Simulation summary

| Formula | Functional | Remark | Result |
|---|---|---|---|
| a single Ir adatom on Au(111) under 1.5% of biaxial compression | transition-state theory on RPBE with r2SCAN+rVV10's prefactor | not checked against measurements; functionals disagree on its spin; only a scale, as the barrier is under 3 kT | hop frequency per pathway in the easiest direction at 250 °C 2.4e+11 s⁻¹; hop frequency per pathway in the easiest direction at 400 °C 3.8e+11 s⁻¹ |
| a single Sn adatom on Rh(100) | transition-state theory on PBEsol with r2SCAN+rVV10's prefactor | the same calculation in r2SCAN+rVV10 missed its lab check on barriers | hop frequency per pathway in the easiest direction at 25 °C 0.70 s⁻¹; hop frequency per pathway in the easiest direction at 100 °C 240 s⁻¹; hop frequency per pathway in the easiest direction at 250 °C 180000 s⁻¹; hop frequency per pathway in the easiest direction at 400 °C 7.3e+06 s⁻¹ |
| single Ta atom adsorbed on Cu(100) at a biaxial strain of −1.5% | transition-state theory on r2SCAN+rVV10 | not checked against measurements; functionals disagree on its spin | hop frequency per pathway in the easiest direction at 25 °C 1.5 s⁻¹; hop frequency per pathway in the easiest direction at 100 °C 420 s⁻¹; hop frequency per pathway in the easiest direction at 250 °C 270000 s⁻¹; hop frequency per pathway in the easiest direction at 400 °C 9.7e+06 s⁻¹ |
| a single Pd adatom on W(100) | transition-state theory on PBEsol with r2SCAN+rVV10's prefactor | the same calculation in r2SCAN+rVV10 missed its lab check on barriers | hop frequency per pathway in the easiest direction at 25 °C 0.085 s⁻¹; hop frequency per pathway in the easiest direction at 100 °C 41 s⁻¹; hop frequency per pathway in the easiest direction at 250 °C 47000 s⁻¹; hop frequency per pathway in the easiest direction at 400 °C 2.3e+06 s⁻¹ |
| isolated In adatom on the bare AlN(10-10) surface | transition-state theory on rev-vdW-DF2 with r2SCAN+rVV10's prefactor | the same calculation in r2SCAN+rVV10 missed its lab check on barriers; only a scale, as the barrier is under 3 kT | hop frequency per pathway in the easiest direction at 100 °C 8.9e+10 s⁻¹; hop frequency per pathway in the easiest direction at 250 °C 2e+11 s⁻¹; hop frequency per pathway in the easiest direction at 400 °C 3.2e+11 s⁻¹ |
| single Pt atom adsorbed on Ru(0001) at a biaxial strain of −3% | transition-state theory on r2SCAN+rVV10 | not checked against measurements | hop frequency per pathway in the easiest direction at 25 °C 3.5e+08 s⁻¹; hop frequency per pathway in the easiest direction at 100 °C 1.9e+09 s⁻¹; hop frequency per pathway in the easiest direction at 250 °C 1.3e+10 s⁻¹; hop frequency per pathway in the easiest direction at 400 °C 3.8e+10 s⁻¹ |
| lone Fe ad-atom on Ta(110) | transition-state theory on PBEsol with r2SCAN+rVV10's prefactor | the same calculation in r2SCAN+rVV10 missed its lab check on barriers; functionals disagree on its spin | hop frequency per pathway in the easiest direction at 25 °C 1200 s⁻¹; hop frequency per pathway in the easiest direction at 100 °C 86000 s⁻¹; hop frequency per pathway in the easiest direction at 250 °C 1.2e+07 s⁻¹; hop frequency per pathway in the easiest direction at 400 °C 1.8e+08 s⁻¹ |
| isolated V adatom on a 1T-ZrS2 monolayer | transition-state theory on HSE06//r2SCAN+rVV10 with r2SCAN+rVV10's prefactor | the same calculation in r2SCAN+rVV10 missed its lab check on barriers; the program warned about an electronic state; may depend on the cell and k-mesh; assumes that the spin changes freely along the path | hop frequency per pathway in the easiest direction at 25 °C 7.5 s⁻¹; hop frequency per pathway in the easiest direction at 100 °C 1800 s⁻¹; hop frequency per pathway in the easiest direction at 250 °C 960000 s⁻¹; hop frequency per pathway in the easiest direction at 400 °C 3.1e+07 s⁻¹ |
| single Ti adatom on Ti(0001) with the in-plane lattice expanded by 3% in both directions | transition-state theory on r2SCAN+rVV10 with PBEsol's prefactor | not checked against measurements | hop frequency per pathway in the easiest direction at 25 °C 1.4e+08 s⁻¹; hop frequency per pathway in the easiest direction at 100 °C 8.7e+08 s⁻¹; hop frequency per pathway in the easiest direction at 250 °C 7.2e+09 s⁻¹; hop frequency per pathway in the easiest direction at 400 °C 2.3e+10 s⁻¹ |
| a single Mg adatom on monolayer h-BN | transition-state theory on r2SCAN+rVV10 | this method missed its lab check on barriers; a barrier under about 0.01 eV isn't resolved; the prefactor is assumed, and may be tenfold off; only a scale, as the barrier is under 3 kT | hop frequency per pathway in the easiest direction at 25 °C 6.2e+12 s⁻¹; hop frequency per pathway in the easiest direction at 100 °C 7.8e+12 s⁻¹; hop frequency per pathway in the easiest direction at 250 °C 1.1e+13 s⁻¹; hop frequency per pathway in the easiest direction at 400 °C 1.4e+13 s⁻¹ |
| single Ag atom adsorbed on Ir(111) at a biaxial strain of −1.5% | transition-state theory on PBEsol with r2SCAN+rVV10's prefactor | not checked against measurements; only a scale, as the barrier is under 3 kT | hop frequency per pathway in the easiest direction at 250 °C 1.2e+11 s⁻¹; hop frequency per pathway in the easiest direction at 400 °C 2.1e+11 s⁻¹ |
| isolated Fe adatom on the bare GaN(10-10) surface | transition-state theory on PBEsol with r2SCAN+rVV10's prefactor | the same calculation in r2SCAN+rVV10 missed its lab check on barriers; the adatom is metastable, as it's lower once it enters or rearranges the surface | hop frequency per pathway in the easiest direction at 25 °C 8.2e+07 s⁻¹; hop frequency per pathway in the easiest direction at 100 °C 6.6e+08 s⁻¹; hop frequency per pathway in the easiest direction at 250 °C 7.2e+09 s⁻¹; hop frequency per pathway in the easiest direction at 400 °C 2.7e+10 s⁻¹ |